{"formula": "reaction Al(N(CH3)2)* → Al* + N(CH3)2* on Al/Rh-terminated RhAl(110) precovered with 5.9 P per nm²", "case": "supercell area of 1.01 nm²", "xc": "harmonic transition-state theory on r2SCAN+rVV10//rev-vdW-DF2", "remark": "the same calculation in rev-vdW-DF2 missed its lab check on clean surfaces' barriers; the surface itself rearranges; the barrier may be too high, as the path starts above the reactants' lowest state", "log₁₀ of the forward rate constant k_f (s⁻¹) at 200 °C": -1.1, "log₁₀ of the forward rate constant k_f (s⁻¹) at 300 °C": 1.5, "log₁₀ of the forward rate constant k_f (s⁻¹) at 400 °C": 3.3, "log10 of the reverse rate coefficient in s⁻¹ per surface site at 300 °C, for unit coverages of the reacting species": 10.8}
{"formula": "Rh(EtCp)(chd) adsorbed on Rh(211) precovered with 7.9 NH per nm²", "case": "1.78 nm² cell, chd: 1,3-cyclohexadiene", "xc": "optB88-vdW//rev-vdW-DF2", "remark": "the same calculation in rev-vdW-DF2 missed its lab check on clean surfaces; an adsorbate's ring lies on the surface, and has nearly left its metal; it binds differently on the clean surface", "adsorption energy relative to that on the clean surface (positive = destabilized) [eV]": 2.37}
{"formula": "shorted FeCAP made of (111)-oriented Pca21 Hf0.5Zr0.5O2 and Ru(0001) electrodes", "case": "6 cation planes thick, ordered alloy, hcp Ru strained to fit the film, abrupt single-domain model, polarization counted from cubic fluorite, polarized from bottom to top, with one added O atom just under cation plane 6 from the bottom (by its place in the cubic fluorite), one per 45 Å², neutral cell", "xc": "LDA on r2SCAN+rVV10 geometries", "remark": "not checked against measurements; the added atom left the layer that it was put in", "defect formation energy of the additional O, from O2 at 0 K, without corrections [eV]": -3.44}
{"formula": "F-for-O substitution in amorphous Ga-Zn oxide with 1 Ga to every 1 Zn", "case": "average over sites", "xc": "DD-PBE0", "remark": "a learned potential made the glass; not checked against measurements", "Fermi level, counted upwards from the conduction band minimum, at which the ion takes two electrons and parts into a neutral O vacancy and a distant ion (charge +1) [eV]": -0.45}
{"formula": "α-quartz SiO2(10-10) with 7.6 vicinal silanols per nm²", "case": "etch step (*O)Si(OH)3 + H2O(g) → *OH + Si(OH)4(g) (H2O breaking the last Si-O back bond; once the site has reacted with 2 H2O), 1.31 nm² cell", "xc": "r2SCAN+rVV10", "remark": "not checked against measurements", "adsorption energy ΔE_ads of the unreacted species (more negative = more strongly bound) [eV]": -0.82, "E_rxn (non-interacting products minus non-interacting reactants) [eV]": 0.79, "final-state energy relative to the separated reactants (products still adsorbed) [eV]": -0.28, "energy required to desorb the volatile reaction product [eV]": 1.07}
{"formula": "amorphous mixed oxide of indium, gallium and zinc in the atomic proportions 1:3:2", "case": "O atom (neighbours Ga at 1.82 Å (which has 4 O), Zn at 1.91 Å (4 O), Zn at 1.94 Å (4 O); 2.64 Å from the defect) at interstitial H (charge -1; as H on metal; nearest metals Zn at 1.6 Å, Ga at 1.9 Å, Ga at 2.7 Å, Zn at 2.7 Å and Zn at 3.6 Å)", "xc": "HSE06 on r2SCAN geometries", "remark": "such values missed their lab check; a learned potential made the glass; usually not the lowest form at this charge", "NQCC C_Q for ¹⁷O [MHz]": 5.23, "quadrupole asymmetry parameter η": 0.81}
{"formula": "initially bare cubic TaN(100), then modified (added F: 10.4 per nm²)", "case": "recoil ejection of F from the surface, topmost F, bonded to 1 surface Ta atom, initial velocity along the outward normal, 0.77 nm² supercell, T = 0 K", "xc": "r2SCAN molecular dynamics", "remark": "not checked against measurements; r2SCAN probably overstates the slab's magnetism; from the kinematics of one elastic head-on hit from behind, so not a sputtering threshold", "minimum He ion energy needed to transfer the threshold recoil energy [eV]": 10.4, "minimum Ne ion energy needed to transfer the threshold recoil energy [eV]": 5.97, "minimum Ar ion energy needed to transfer the threshold recoil energy [eV]": 6.83, "minimum Kr ion energy needed to transfer the threshold recoil energy [eV]": 9.90, "minimum Xe ion energy needed to transfer the threshold recoil energy [eV]": 13.5, "critical electron-beam energy for recoil ejection [keV]": 49.3}
{"formula": "bare Ir(111)", "case": "ordered monolayer of the phosphonic acid C7H9O3P (R-PO(OH)2 → RPO3H* + ½ H2, R = benzyl), 4.49 molecules per nm², 2 per cell", "xc": "rev-vdW-DF2", "remark": "this kind of calculation missed its lab check; such tilts were far too large", "mean tilt angle θ of the tails relative to the surface normal [degrees]": 48.5}